Relaxed structures from a DFT study of randomly placed Mo atoms on Ta sites in Ta2N (P-3m1); 12.1 per 100 lattice sites, or 18% of the Ta sites

They can include metastable forms, forms that only their symmetry keeps from distorting, and reference structures, such as a clean host or a free molecule. Many lattices were held, and may come from another functional. Learned potentials proposed many of the starting structures, and made any amorphous part.

A periodic cell (24 Mo, 66 N and 108 Ta atoms), relaxed in PBEsol with the lattice free:
198
Lattice="6.1316 -5.3114 9.5738 9.1908 10.6144 -0.001 -7.6693 7.9692 9.5789" pbc="T T T"
N 9.161 10.6 0.031
Ta -0.007 1.766 1.232
Ta 4.595 4.442 1.216
Ta 6.11 7.112 1.259
Ta 7.625 9.692 1.293
Ta 7.631 6.232 3.531
Ta 4.591 11.437 3.542
Mo 1.498 0.895 3.559
Ta 4.577 0.86 3.582
Ta 0.005 3.534 3.579
Ta 3.041 3.491 3.559
Ta 6.125 3.542 3.575
Ta 1.503 6.189 3.574
Ta 4.581 6.192 3.573
Ta 3.104 8.821 3.56
Mo 6.202 8.873 3.612
Mo 9.162 8.876 3.645
Ta 7.685 11.47 3.576
N 3.065 -0.014 4.794
N -1.561 2.626 4.811
N 4.593 2.641 4.795
N 1.527 2.674 4.825
N 7.666 2.659 4.786
N 0.033 5.283 4.819
N 3.049 5.266 4.771
N 6.143 5.326 4.803
N 9.142 5.343 4.767
N 4.594 7.941 4.781
N 7.679 7.89 4.826
N 10.756 7.927 4.809
N 1.499 7.995 4.754
N 3.026 10.593 4.751
N 9.172 10.642 4.824
N 6.137 10.682 4.791
N 4.63 13.208 4.757
Ta 1.513 -0.881 5.966
Mo 4.651 -0.912 6.004
Ta 3.063 1.725 6.011
Ta -0.001 1.753 6.029
Ta 6.129 1.757 6.023
Ta -1.527 4.422 6.012
Ta 4.588 4.427 6.011
Ta 7.699 4.419 6.021
Ta 12.276 7.04 6.045
Ta -0.011 7.095 5.989
Mo 3.033 7.068 5.981
Ta 6.085 7.11 6.016
Ta 9.228 7.052 6.042
Ta 1.555 9.726 5.998
Mo 4.614 9.71 5.953
Mo 7.587 9.681 5.984
Mo 3.139 12.312 6.024
Mo 4.543 14.984 5.987
Ta 1.56 4.44 6.05
Ta 6.059 12.357 6.065
Ta 6.114 -1.776 8.333
Ta 1.538 0.867 8.344
Ta -3.057 3.556 8.339
Mo 9.273 3.636 8.334
Ta 12.165 3.597 8.341
Ta -1.554 6.22 8.326
Ta 4.583 6.206 8.289
Ta -0.009 8.876 8.349
Ta 3.083 8.871 8.337
Ta 6.108 8.905 8.333
Ta -1.564 11.52 8.327
Ta 1.548 11.535 8.341
Ta 7.67 11.503 8.344
Ta 3.079 14.123 8.343
Ta -0.039 14.195 8.344
Ta 3.056 -1.768 8.363
Ta 4.597 0.906 8.384
Ta 7.653 0.916 8.361
Ta 6.156 3.538 8.414
Ta 0.014 3.552 8.393
Ta 3.034 3.555 8.364
Ta -4.615 6.181 8.355
Ta 1.526 6.185 8.354
Ta 7.664 6.185 8.359
Mo 10.719 6.184 8.375
Ta 13.785 6.186 8.363
Ta 9.177 8.843 8.353
Ta -3.076 8.868 8.352
Mo 4.617 11.538 8.372
N 7.709 2.674 9.542
N 1.534 7.975 9.546
N 3.021 10.613 9.536
N -0.014 10.657 9.548
N 4.582 -2.648 9.594
N 7.644 -2.646 9.588
N 3.065 0.004 9.6
N 6.142 -0.023 9.562
N 9.189 0.041 9.585
N -1.548 2.645 9.594
N 1.551 2.61 9.591
N 10.724 2.619 9.576
N 4.556 2.687 9.576
N -3.059 5.307 9.585
N 3.102 5.338 9.569
N 6.091 5.347 9.579
N 9.138 5.338 9.591
N 12.296 5.293 9.603
N -0.032 5.352 9.568
N -4.601 7.947 9.584
N 4.591 7.949 9.553
N -1.525 7.977 9.577
N 7.642 7.965 9.569
N 10.714 8.002 9.588
N -3.074 10.627 9.585
N 6.172 10.619 9.586
N 9.171 10.611 9.597
N -1.542 13.299 9.587
N 1.503 13.3 9.556
N 4.61 13.315 9.585
N -0.049 15.947 9.582
N 3.058 15.913 9.579
Mo 4.524 9.787 10.73
Ta 4.618 -0.858 10.813
Ta 7.658 -0.856 10.801
Ta 0.006 1.789 10.813
Ta 3.087 1.781 10.838
Mo 6.135 1.794 10.757
Ta 9.173 1.839 10.791
Ta -1.512 4.43 10.804
Mo 1.534 4.442 10.759
Ta 4.595 4.435 10.804
Mo 7.641 4.385 10.804
Mo 10.662 4.447 10.772
Ta 12.214 7.046 10.781
Ta -6.147 7.09 10.83
Ta -3.055 7.085 10.797
Ta 0.023 7.091 10.79
Ta 3.05 7.105 10.783
Ta 6.104 7.107 10.795
Ta 9.197 7.054 10.791
Ta -4.612 9.736 10.802
Ta 7.635 9.709 10.838
Ta -1.514 9.754 10.793
Mo 1.532 9.757 10.777
Ta 10.718 9.772 10.843
Mo 3.052 12.342 10.759
Ta 0.03 12.376 10.793
Ta 6.068 12.358 10.777
Ta 1.544 15.017 10.801
Ta 4.589 15.035 10.822
Ta 3.064 -1.748 13.147
Mo 4.612 0.822 13.144
Ta 0.026 3.521 13.144
Ta 6.092 3.521 13.106
Ta 1.502 6.184 13.106
Ta 7.657 6.223 13.107
Ta 3.114 8.827 13.072
Ta 0.02 8.884 13.121
Mo 6.112 8.86 13.148
Ta 1.557 11.525 13.149
Ta 4.602 11.478 13.128
Ta 7.659 11.479 13.124
Ta 6.14 14.151 13.108
Mo 1.546 0.836 13.217
Ta 3.056 3.514 13.153
Ta -4.631 6.212 13.166
Ta -1.556 6.21 13.175
Ta 4.598 6.19 13.163
Ta 9.205 8.836 13.195
Ta 3.051 14.159 13.166
N 3.028 5.312 14.339
N 6.18 5.297 14.334
N -1.505 8.005 14.347
N 1.55 7.981 14.344
N 3.075 10.567 14.319
N 4.643 13.277 14.339
N 3.086 -0.044 14.385
N -1.52 2.632 14.373
N 4.586 2.647 14.356
N 1.538 2.675 14.389
N -3.093 5.273 14.36
N 0.004 5.305 14.37
N 4.565 7.944 14.377
N 7.677 7.928 14.371
N 6.146 10.645 14.377
N 9.125 10.595 14.371
Ta 3.08 1.732 15.538
Mo 3.08 12.372 15.514
Ta 0.033 1.726 15.576
Ta -1.533 4.429 15.579
Ta 1.547 4.437 15.614
Mo 4.608 4.462 15.555
Ta -0.015 7.094 15.575
Ta 3.047 7.053 15.589
Ta 6.138 7.056 15.554
Ta 4.594 9.726 15.555
Ta 7.642 9.671 15.587
Ta 1.559 9.767 15.58
Ta 6.121 12.39 15.614
Ta 3.035 8.864 17.908
Ta 7.634 11.508 17.948
Ta -0.01 3.533 17.952
Ta 1.508 6.203 17.95

A periodic cell (24 Mo, 66 N and 108 Ta atoms), relaxed in PBEsol with the lattice free:
198
Lattice="10.7366 7.9714 0.0064 -4.5907 7.9666 9.5714 7.6674 -7.9597 9.5727" pbc="T T T"
Mo 4.651 4.393 1.173
Mo 7.593 4.385 1.213
Ta 9.238 7.041 1.199
Ta 3.085 1.768 1.271
Ta 3.019 -1.698 3.523
Ta 3.072 3.565 3.532
Ta 4.567 6.158 3.541
Ta 7.645 6.224 3.542
Ta 10.749 6.219 3.54
Mo 1.499 0.888 3.63
Ta 4.615 0.905 3.552
Mo 7.694 0.899 3.608
Ta 0.012 3.527 3.594
Ta 6.161 3.547 3.556
Ta 9.203 3.547 3.574
Ta 9.194 8.883 3.58
N 4.551 -2.621 4.767
N 3.123 0.012 4.788
N 6.097 -0.003 4.8
N 9.205 0.005 4.823
N 4.563 2.646 4.796
N 1.583 2.716 4.771
N 7.684 2.716 4.802
N 10.715 2.684 4.776
N -0.028 5.271 4.814
N 3.08 5.284 4.804
N 6.13 5.341 4.796
N 12.281 5.34 4.76
N 9.196 5.354 4.757
N 4.584 7.912 4.774
N 10.653 7.934 4.782
N 7.671 7.972 4.797
N 9.149 10.655 4.794
Mo 0.024 1.742 5.927
Ta 6.115 -3.525 5.99
Ta 4.571 -0.889 6.043
Ta 7.653 -0.851 6.007
Ta 2.988 1.738 6.022
Ta 6.152 1.786 5.976
Ta 9.216 1.804 5.978
Ta 12.232 1.816 5.995
Ta -1.562 4.404 6.047
Ta 1.532 4.441 6.029
Ta 4.623 4.414 6.025
Ta 7.693 4.479 6.027
Mo 10.745 4.527 6.007
Ta 13.747 4.475 6.01
Ta -0.002 7.07 6.007
Ta 3.066 7.08 6.002
Ta 6.116 7.129 6.043
Ta 9.193 7.076 6.035
Mo 12.226 7.132 5.977
Mo 4.57 9.742 5.973
Ta 7.627 9.745 6.019
Ta 6.21 -1.783 8.324
Mo 9.182 -1.787 8.347
Ta 13.799 0.845 8.339
Ta 4.632 0.886 8.343
Ta 16.874 0.893 8.328
Ta 6.153 3.536 8.326
Ta 12.301 3.534 8.345
Ta 9.228 3.583 8.34
Ta 10.761 6.241 8.304
Ta 0.021 8.829 8.316
Ta 3.099 8.837 8.296
Ta 9.243 8.883 8.299
Mo 7.732 -4.419 8.404
Ta 3.078 -1.756 8.385
Ta 12.226 -1.806 8.355
Mo 1.577 0.809 8.362
Ta 7.707 0.875 8.365
Ta 10.731 0.87 8.353
Ta 0.035 3.53 8.355
Ta 3.059 3.526 8.372
Ta 15.365 3.551 8.382
Ta 1.532 6.149 8.382
Mo -1.584 6.203 8.385
Ta 4.67 6.218 8.351
Mo 7.663 6.232 8.432
Mo 6.164 8.812 8.423
Ta 4.62 11.482 8.366
Ta 7.665 11.491 8.351
Mo 6.251 14.184 8.394
N 13.836 -2.612 9.526
N 12.248 5.317 9.535
N 7.647 -7.901 9.57
N 6.135 -5.354 9.577
N 9.211 -5.358 9.617
N 4.656 -2.627 9.554
N 7.654 -2.643 9.604
N 10.742 -2.618 9.595
N 3.158 -0.006 9.592
N 6.152 -0.021 9.584
N 9.225 0.024 9.591
N 12.262 -0.024 9.583
N 15.346 -0.024 9.565
N 1.547 2.641 9.57
N 13.819 2.627 9.561
N 4.614 2.666 9.584
N 7.702 2.69 9.565
N 10.755 2.675 9.567
N -0.004 5.282 9.56
N 3.131 5.326 9.554
N 6.099 5.258 9.572
N 9.28 5.324 9.571
N -1.49 8.027 9.573
N 1.553 7.958 9.565
N 4.545 7.953 9.579
N 7.772 8.021 9.562
N 10.692 7.968 9.568
N 0.036 10.524 9.589
N 3.098 10.563 9.566
N 9.207 10.616 9.584
N 6.137 10.662 9.604
N 4.609 13.244 9.57
N 7.685 13.204 9.601
Mo 13.805 4.451 10.747
Mo -3.053 7.064 10.725
Mo 6.172 7.085 10.697
Ta 7.673 -6.216 10.848
Ta 6.13 -3.573 10.792
Ta 9.229 -3.538 10.75
Ta 4.625 -0.923 10.825
Ta 7.712 -0.882 10.82
Ta 10.735 -0.896 10.82
Ta 13.81 -0.933 10.791
Ta 3.055 1.742 10.776
Ta 6.165 1.787 10.788
Ta 9.226 1.814 10.806
Ta 12.297 1.783 10.79
Ta 15.313 1.75 10.803
Ta -1.49 4.425 10.797
Mo 1.582 4.437 10.814
Ta 4.597 4.424 10.823
Ta 7.679 4.486 10.76
Ta 10.815 4.452 10.813
Ta -0.022 7.044 10.766
Ta 3.068 7.049 10.819
Ta 9.224 7.075 10.805
Mo 12.296 7.071 10.759
Ta 1.592 9.718 10.816
Ta 4.646 9.687 10.809
Ta 7.656 9.732 10.803
Ta 10.783 9.716 10.772
Ta 6.123 12.439 10.815
Ta 1.532 0.868 13.144
Ta 4.627 0.92 13.132
Ta 12.259 3.516 13.123
Ta 0.001 3.565 13.137
Ta 3.055 3.57 13.148
Ta 9.167 3.568 13.121
Ta 15.306 3.606 13.103
Ta 1.542 6.223 13.144
Ta 10.741 6.227 13.144
Ta 4.629 6.274 13.119
Ta 7.64 6.258 13.114
Mo 6.115 8.814 13.134
Ta 9.157 8.883 13.108
Ta 7.639 11.507 13.134
Ta 6.158 -1.76 13.16
Mo 9.19 -1.778 13.159
Ta 7.68 0.875 13.154
Ta 10.72 0.877 13.164
Ta 13.774 0.902 13.171
Ta 6.13 3.574 13.16
Ta 13.774 6.224 13.152
N 1.528 2.642 14.347
N 10.705 2.691 14.338
N 12.247 5.273 14.34
N 10.694 8.012 14.345
N 4.586 -2.643 14.383
N 3.108 0.049 14.352
N 6.111 0.015 14.394
N 9.196 0.023 14.385
N 4.595 2.683 14.376
N 7.674 2.666 14.366
N 13.824 2.708 14.364
N 3.103 5.35 14.35
N 6.131 5.342 14.372
N 9.191 5.338 14.352
N 7.7 7.979 14.384
N 9.197 10.659 14.361
Mo 12.259 7.091 15.529
Ta 4.546 -0.889 15.618
Ta 3.052 1.792 15.595
Ta 6.141 1.795 15.602
Ta 9.217 1.805 15.602
Ta 7.674 4.444 15.602
Ta 10.743 4.435 15.584
Ta 4.591 4.464 15.633
Ta 13.753 4.456 15.614
Ta 6.153 7.109 15.601
Ta 9.239 7.105 15.59
Ta 10.732 9.752 15.578
Ta 4.623 0.881 17.944
Ta 10.824 6.186 17.89
Ta 9.188 3.545 17.981
Mo 6.154 3.556 18.017

A periodic cell (24 Mo, 66 N and 108 Ta atoms), relaxed in PBEsol with the lattice free:
198
Lattice="-6.1236 5.3136 9.5731 -10.7316 -7.9678 -4.7964 3.0732 -10.6225 9.5768" pbc="T T T"
Ta -10.734 -9.717 -1.25
Ta -12.203 -7.097 -1.274
Ta -7.7 -4.395 -1.255
Ta -4.625 -4.446 -1.255
Mo -9.155 -7.081 -1.161
N -9.213 -10.6 -0.02
N -10.753 -7.998 0.011
N -7.616 -8.019 0.021
N -12.237 -5.347 -0.042
N -9.206 -5.252 -0.001
N -6.163 -5.266 -0.006
N -4.585 -2.713 0.001
Mo -7.66 -11.533 1.165
Ta -9.19 -8.869 1.207
Ta -10.729 -6.185 1.192
Ta -7.664 -6.202 1.178
Mo -4.588 -6.195 1.175
Ta -3.065 -3.561 1.236
Ta -6.119 -3.526 1.239
Mo -4.581 -0.877 1.17
Ta -1.527 -0.863 1.214
Ta -6.109 -8.846 1.28
Ta -9.202 -3.528 1.26
Ta -9.199 -12.401 3.543
Ta -6.093 -12.424 3.514
Ta -10.719 -4.419 3.532
Ta -4.627 -4.418 3.529
Ta -3.103 -1.772 3.549
Ta -7.624 -15.039 3.619
Ta -4.558 -9.77 3.579
Ta -10.727 -9.733 3.637
Ta -7.649 -9.744 3.563
Ta -12.285 -7.087 3.574
Ta -9.187 -7.095 3.557
Ta -6.097 -7.07 3.551
Ta -3.02 -7.081 3.558
Ta -1.518 -4.452 3.587
Ta -13.784 -4.425 3.577
Ta -7.671 -4.419 3.579
Mo -6.136 -1.757 3.592
Ta -9.192 -1.747 3.561
Ta -4.599 0.853 3.552
N -6.101 -15.941 4.757
N -4.632 -13.256 4.801
N -7.643 -13.225 4.759
N -9.157 -10.654 4.782
N -6.15 -10.678 4.802
N -3.077 -10.613 4.825
N -7.642 -7.966 4.775
N -4.569 -7.975 4.78
N -1.527 -7.993 4.77
N -10.729 -7.937 4.78
N -15.334 -5.289 4.786
N -12.223 -5.309 4.782
N -9.242 -5.345 4.806
N -6.124 -5.315 4.795
N -3.109 -5.296 4.761
N 0.086 -5.281 4.771
N -7.695 -2.665 4.788
N -4.564 -2.695 4.794
N -1.531 -2.661 4.778
N -13.79 -2.622 4.782
N -10.755 -2.634 4.77
N -9.166 -0.009 4.795
N -6.14 0.046 4.789
N -3.037 0.007 4.77
Mo -7.71 -16.791 5.984
Mo -6.208 -14.22 6.005
Mo -9.187 -14.136 5.955
Mo -10.733 -11.524 5.979
Ta -4.608 -11.542 6.024
Ta -1.53 -11.484 6.016
Mo -9.218 -8.885 5.98
Ta -6.14 -8.859 5.985
Mo -12.279 -8.849 5.992
Ta -3.029 -8.815 6.019
Ta -0.003 -8.845 5.972
Mo -13.782 -6.244 5.995
Ta -7.67 -6.219 5.999
Ta -4.577 -6.198 6.018
Mo -1.518 -6.155 5.972
Ta 1.533 -6.193 6.038
Ta -12.277 -3.554 5.995
Ta -9.227 -3.556 6.013
Ta -3.038 -3.58 6.019
Ta 0.035 -3.552 6.014
Ta -15.332 -3.522 6.002
Ta -6.125 -3.534 5.991
Ta -13.887 -0.874 6.045
Ta -10.723 -0.877 6.004
Ta -7.631 -0.905 6.018
Ta -4.602 -0.892 5.98
Ta -1.553 -0.905 6.039
Ta -6.111 1.791 6.007
Ta -3.037 1.784 5.99
Ta -7.727 -11.556 6.052
Ta -10.798 -6.268 6.052
Ta -10.667 -15.024 8.332
Ta -7.651 -15.027 8.303
Ta -12.206 -12.388 8.293
Ta -13.761 -9.704 8.307
Ta -10.707 -9.735 8.327
Ta -7.665 -9.714 8.344
Ta -4.604 -9.746 8.319
Ta 1.577 -9.724 8.327
Ta -0.02 -7.081 8.315
Ta -15.253 -7.037 8.307
Ta -10.711 -4.451 8.324
Ta -13.754 -4.446 8.346
Ta -7.684 -4.432 8.319
Ta -1.523 -4.424 8.311
Ta -3.085 -1.778 8.337
Ta -7.642 0.889 8.349
Ta -4.581 0.911 8.331
Ta -6.145 3.545 8.326
Mo -9.183 -12.374 8.425
Ta -6.11 -12.382 8.357
Ta -3.031 -12.382 8.369
Ta -0.011 -12.385 8.378
Ta -1.52 -9.746 8.375
Ta -9.176 -7.104 8.359
Ta -6.118 -7.071 8.405
Ta -3.077 -7.071 8.374
Ta -4.616 -4.437 8.377
Ta -12.244 -1.767 8.382
Ta -6.15 -1.762 8.379
Ta -9.19 -1.75 8.408
Mo -12.241 -7.097 8.451
N -12.263 -10.628 9.518
N 1.507 -7.948 9.541
N -10.768 -13.287 9.565
N -7.603 -13.288 9.566
N -4.585 -13.279 9.587
N -9.182 -10.557 9.578
N -6.118 -10.623 9.593
N -3.091 -10.586 9.569
N 0.055 -10.58 9.566
N -13.834 -8.01 9.575
N -10.652 -8.012 9.588
N -7.673 -7.983 9.61
N -4.587 -8.016 9.581
N -1.514 -7.961 9.581
N -12.228 -5.252 9.589
N -9.201 -5.314 9.6
N -6.17 -5.281 9.59
N -3.019 -5.281 9.57
N -0.011 -5.322 9.554
N -10.729 -2.711 9.568
N -7.657 -2.694 9.577
N -4.606 -2.657 9.598
N -1.56 -2.667 9.576
N -6.09 0.024 9.574
N -3.097 -0.034 9.567
N -9.195 0.057 9.557
N -7.66 2.652 9.586
N -6.113 5.304 9.561
Mo -9.197 -14.16 10.71
Mo -10.736 -11.498 10.74
Mo -12.26 -8.853 10.739
Mo -4.571 -6.192 10.741
Ta -7.698 -11.534 10.758
Ta -4.556 -11.51 10.817
Ta -6.113 -8.858 10.812
Ta -3.05 -8.843 10.799
Ta 0.036 -8.835 10.799
Ta -10.771 -6.233 10.762
Ta -7.657 -6.191 10.812
Ta -1.505 -6.172 10.795
Ta -9.185 -3.52 10.817
Ta -6.146 -3.543 10.818
Ta -3.04 -3.547 10.8
Mo -7.684 -0.874 10.765
Ta -4.591 -0.863 10.807
Ta -6.107 1.763 10.801
Ta -9.213 -8.881 10.909
Ta -12.229 -12.359 13.111
Ta -9.211 -12.357 13.104
Ta -4.602 -9.753 13.132
Mo -10.634 -9.662 13.124
Ta -6.141 -7.069 13.126
Ta -3.049 -7.072 13.132
Mo -7.677 -4.502 13.113
Ta -4.599 -4.43 13.146
Mo -7.695 -9.715 13.202
Mo -9.151 -7.078 13.164
Ta -6.145 -1.755 13.159
N -1.493 -7.955 14.336
N -3.016 -5.281 14.35
N -4.565 -2.633 14.346
N -9.235 -10.677 14.394
N -4.598 -7.971 14.35
N -7.613 -7.933 14.379
N -6.109 -5.328 14.36
Ta -9.208 -8.848 15.496
Ta -6.116 -8.862 15.59
Ta -4.565 -6.193 15.582
Ta -1.495 -6.18 15.592
Ta -3.012 -3.509 15.577
